[r2SCAN] In2MnAlO6 (P-3m1), 2 + 2 superlattice: density of states N(E) averaged over approximately EF ± 0.4 eV = 0.063 states/eV per atom, DOS spin polarization near EF = 88.44 %, largest local magnetic moment (spin contribution) = 3.712 μB
[PBE] Ti2MoWCN (Imm2), 1 + 1 superlattice: density of states N(E) averaged over approximately EF ± 0.4 eV = 0.713 states/eV per atom
[r2SCAN] orthorhombic ordered Ta0.5Nb0.5C (No. 25): density of states N(E) averaged over approximately EF ± 0.4 eV = 0.716 states/eV per atom
[PBE] triclinic HfZrTi2Si4 (No. 2), superlattice with 2/2 periodicity: density of states N(E) averaged over approximately EF ± 0.4 eV = 0.366 states/eV per atom
[r2SCAN+rVV10] orthorhombic Co6NiPd (No. 31), superlattice with 2/2 periodicity: density of states N(E) averaged over approximately EF ± 0.4 eV = 0.820 states/eV per atom, DOS spin polarization near EF = -69.15 %, largest local magnetic moment (spin contribution) = 1.934 μB
[LDA] rhombohedral CoNiSi4 (No. 166): density of states N(E) averaged over approximately EF ± 0.4 eV = 0.188 states/eV per atom
[WC] orthorhombic ordered Nb0.5Ta0.5Si2 (No. 22): density of states N(E) averaged over approximately EF ± 0.4 eV = 0.317 states/eV per atom
[PBE] NiRuGeSi (P1), 4 + 4 superlattice (remark: doubtful: the average over energy may be far from the value at the Fermi level itself, and can even change the other way): density of states N(E) averaged over approximately EF ± 0.4 eV = 0.360 states/eV per atom
[PBEsol] orthorhombic TaVCN (No. 31), superlattice with 1/1 periodicity: density of states N(E) averaged over approximately EF ± 0.4 eV = 0.609 states/eV per atom
[WC] orthorhombic Ti2TaNbCu2Ru2 (No. 25), superlattice with 2/2 periodicity: density of states N(E) averaged over approximately EF ± 0.4 eV = 0.737 states/eV per atom
[PBEsol] TaNbAsP (Pmm2), 4 + 4 superlattice: density of states N(E) averaged over approximately EF ± 0.4 eV = 0.238 states/eV per atom
[r2SCAN] Fe2Pt3PdNi2 (Pmm2): density of states N(E) averaged over approximately EF ± 0.4 eV = 0.652 states/eV per atom, DOS spin polarization near EF = -49.66 %, largest local magnetic moment (spin contribution) = 3.453 μB